Simulation summary

Within r2SCAN meta-GGA, Y6Mg23 (Fm-3m) is found to have a σ_abs/V for a small spherical nanoparticle in water at λ = 400–700 nm of 16 μm²/μm³ and a σ_abs/V for a small spherical nanoparticle in water at λ = 700–1350 nm of 3.7 μm²/μm³.

Within r2SCAN meta-GGA, Y4RuAu (C2/c) is found to have a σ_abs/V for a small spherical nanoparticle in water at λ = 400–700 nm of 19 μm²/μm³ and a σ_abs/V for a small spherical nanoparticle in water at λ = 700–1350 nm of 6.5 μm²/μm³.

Ca3Au2Bi3 (Cmcm) was studied in r2SCAN+rVV10, where its σ_abs/V for a small spherical nanoparticle in water at λ = 400–700 nm equals 13 μm²/μm³ and its σ_abs/V for a small spherical nanoparticle in water at λ = 700–1350 nm equals 5.9 μm²/μm³.

La2NSe (R3m) was studied in r2SCAN meta-GGA, where its σ_abs/V for a small spherical nanoparticle in water at λ = 400–700 nm equals 8.9 μm²/μm³ and its σ_abs/V for a small spherical nanoparticle in water at λ = 700–1350 nm equals 4.7 μm²/μm³.

Ta2NbRh (P4/mmm) was studied in r2SCAN meta-GGA, where its σ_abs/V for a small spherical nanoparticle in water at λ = 400–700 nm equals 13 μm²/μm³ and its σ_abs/V for a small spherical nanoparticle in water at λ = 700–1350 nm equals 3.1 μm²/μm³.

TaNbMo (Fmm2) was studied in r2SCAN meta-GGA, where its σ_abs/V for a small spherical nanoparticle in water at λ = 400–700 nm equals 12 μm²/μm³ and its σ_abs/V for a small spherical nanoparticle in water at λ = 700–1350 nm equals 4.1 μm²/μm³.

U2Ru3Be (R-3m) was studied in r2SCAN meta-GGA, where its σ_abs/V for a small spherical nanoparticle in water at λ = 400–700 nm equals 8.6 μm²/μm³ and its σ_abs/V for a small spherical nanoparticle in water at λ = 700–1350 nm equals 2.7 μm²/μm³.

Ca3CuSi3 (C2/m) was studied in r2SCAN meta-GGA, where its σ_abs/V for a small spherical nanoparticle in water at λ = 400–700 nm equals 11 μm²/μm³ and its σ_abs/V for a small spherical nanoparticle in water at λ = 700–1350 nm equals 6.1 μm²/μm³.